{"formula": "rhombohedral La₂O", "sg": "No. 166", "xc": "r2SCAN", "maximum magnetic moment on an individual atom [μB]": 0.06, "μ_0M [T]": 0.00, "absolute DOS spin polarization at E_F [%]": 0.00}